First-principles data

At the PBEsol level, nitrogen-site phosphorus (next to 3 Ti and 3 Zr) in ZrTiV2N4 in R-3m, no. 166 (with 4.17% phosphorus) (remark: doubtful: the cells may differ in a second way, such as a distortion that only some of them made, so their differences needn't come from the stated change) shows a near-Fermi-level density of states (DOS, window half-width ≈ 0.4 eV) of 0.566 states/eV per atom. At the r2SCAN+D3(BJ) level, a neutral vacant carbon site in V4C2Si in Cmcm, no. 63 (42-atom supercell) shows a near-Fermi-level density of states (DOS, window half-width ≈ 0.4 eV) of 0.584 states/eV per atom. At the PBEsol level, Pd2Cu13 in P-1, no. 2 shows a near-Fermi-level density of states (DOS, window half-width ≈ 0.4 eV) of 0.319 states/eV per atom. At the mBEEF level, Ag5Cu3 in Pmm2, no. 25 shows a near-Fermi-level density of states (DOS, window half-width ≈ 0.4 eV) of 0.270 states/eV per atom. According to r2SCAN, platinum-site copper (next to 1 Ge, 6 Pt and 3 Si) in Pt10GeSi4 in C2/m, no. 12 (with 10% copper) has a near-Fermi-level density of states (DOS, window half-width ≈ 0.4 eV) of 0.284 states/eV per atom. According to PBEsol, a neutral ruthenium antisite on the aluminum site (next to 4 Al, 2 Ru and 8 Ti) in Ti4TaRu3Al2 in P4mm, no. 99 (40-atom supercell) has a near-Fermi-level density of states (DOS, window half-width ≈ 0.4 eV) of 0.771 states/eV per atom. According to LDA, yttrium-site bismuth (site 2 of 2) in Y3SnTe2 in C2/m, no. 12 (1 out of 15) has a near-Fermi-level density of states (DOS, window half-width ≈ 0.4 eV) of 0.354 states/eV per atom. According to r2SCAN, Sc4BiTe3 in Pmm2, no. 25 has a near-Fermi-level density of states (DOS, window half-width ≈ 0.4 eV) of 0.603 states/eV per atom. According to WC, Ag9Cu3Sn4 in Pm, no. 6 (remark: doubtful) has a near-Fermi-level density of states (DOS, window half-width ≈ 0.4 eV) of 0.287 states/eV per atom. According to LDA, K8Na3Tl13 in R-3m, no. 166 has a near-Fermi-level density of states (DOS, window half-width ≈ 0.4 eV) of 0.467 states/eV per atom. According to r2SCAN+D3(BJ)-ATM, Sc3CF3 in R-3, no. 148 has a near-Fermi-level density of states (DOS, window half-width ≈ 0.4 eV) of 0.391 states/eV per atom. According to HSE06, LaPd2Al3 in P6/mmm has a near-Fermi-level density of states (DOS, window half-width ≈ 0.4 eV) of 0.378 states/eV per atom. According to HSEsol, Ca2Pt4Ga3Al in P-4m2, no. 115 has a near-Fermi-level density of states (DOS, window half-width ≈ 0.4 eV) of 0.342 states/eV per atom. At the MS-B86bl level, Hf2Ta5NbC8 in R3m, no. 160 shows a near-Fermi-level density of states (DOS, window half-width ≈ 0.4 eV) of 0.276 states/eV per atom. According to r2SCAN+SOC, neutral interstitial arsenic in SrPtCuAs2 in P4/nmm, no. 129 (30-atom supercell) has a near-Fermi-level density of states (DOS, window half-width ≈ 0.4 eV) of 0.276 states/eV per atom. At the r2SCAN+D3(BJ) level, V3TeSe in Cmcm shows a near-Fermi-level density of states (DOS, window half-width ≈ 0.4 eV) of 0.734 states/eV per atom. According to r2SCAN-L, a neutral vacant titanium site (site 6 of 7) in WTi7Si5Ge3 in Pm, no. 6 (32-atom supercell) has a near-Fermi-level density of states (DOS, window half-width ≈ 0.4 eV) of 0.626 states/eV per atom. At the PBEsol level, Ba8AuIn2 in C2/m shows a near-Fermi-level density of states (DOS, window half-width ≈ 0.4 eV) of 0.995 states/eV per atom, a Voigt–Reuss–Hill shear modulus of 9.56 GPa, an E_Hill of 24.16 GPa, a Poisson's ratio (Voigt–Reuss–Hill average) of 0.264, an isotropic aggregate V_P of 2.320 km s⁻¹ and a transverse elastic wave velocity in the polycrystal of 1.315 km s⁻¹. At the AM05 level, In3GaP2Sb2 in R3m, no. 160 shows a near-Fermi-level density of states (DOS, window half-width ≈ 0.4 eV) of 0.043 states/eV per atom. At the r2SCAN level, a neutral nitrogen interstitial in HfRh2Ga in P4/mmm, no. 123 (32-atom supercell) shows a near-Fermi-level density of states (DOS, window half-width ≈ 0.4 eV) of 0.381 states/eV per atom. According to AM05, Sc6As2Se3S in C2, no. 5 has a near-Fermi-level density of states (DOS, window half-width ≈ 0.4 eV) of 0.473 states/eV per atom. According to HSE06, fluorite-type CoSi2 in Fm-3m, no. 225 has a near-Fermi-level density of states (DOS, window half-width ≈ 0.4 eV) of 0.261 states/eV per atom. According to HSE06, silicon-site germanium (site 3 of 7) in MoSi7C8 in P3m1, no. 156 (with 4.76% germanium) (remark: doubtful: the cells may differ in a second way, such as a distortion that only some of them made, so their differences needn't come from the stated change) has a near-Fermi-level density of states (DOS, window half-width ≈ 0.4 eV) of 0.076 states/eV per atom. According to vdW-DF3-opt2, W3Mo in P4/mmm, no. 123 has a near-Fermi-level density of states (DOS, window half-width ≈ 0.4 eV) of 0.533 states/eV per atom. According to HSE06, zinc-site indium (site 3 of 3) in Sr2Pd4Zn5 in Fmmm, no. 69 (1 out of 15) has a near-Fermi-level density of states (DOS, window half-width ≈ 0.4 eV) of 0.315 states/eV per atom. According to optB88-vdW, TiFeIrIn in F-43m, no. 216 has a near-Fermi-level density of states (DOS, window half-width ≈ 0.4 eV) of 0.451 states/eV per atom. At the SCAN+rVV10 level, magnesium-site cadmium (next to 7 Ag, 4 Mg and 3 Pd) in Mg4Pd2Ag3 in P-3m1, no. 164 (1 out of 16) shows a near-Fermi-level density of states (DOS, window half-width ≈ 0.4 eV) of 0.331 states/eV per atom. At the r2SCAN+SOC level, phosphorus-site tellurium in rock-salt ScP (1 out of 27) shows a near-Fermi-level density of states (DOS, window half-width ≈ 0.4 eV) of 0.119 states/eV per atom. According to HSE06+D3(BJ), a neutral vacant selenium site (site 2 of 5) in Ti2Sn2SSe7 in P1, no. 1 (36-atom supercell) has a near-Fermi-level density of states (DOS, window half-width ≈ 0.4 eV) of 0.136 states/eV per atom. According to HSE06, ruthenium-site calcium in K2NiF4-type Sr2RuO4 (1 out of 5) (remark: doubtful: the average over energy may be far from the value at the Fermi level itself, and can even change the other way) has a near-Fermi-level density of states (DOS, window half-width ≈ 0.4 eV) of 0.259 states/eV per atom. At the PBEsol level, indium-site aluminum (site 2 of 5) in Ag9In5 in P3m1, no. 156 (with 20% aluminum) shows a near-Fermi-level density of states (DOS, window half-width ≈ 0.4 eV) of 0.316 states/eV per atom. According to HSE06, Pd2CuAl in I4/mmm, no. 139 has a near-Fermi-level density of states (DOS, window half-width ≈ 0.4 eV) of 0.199 states/eV per atom.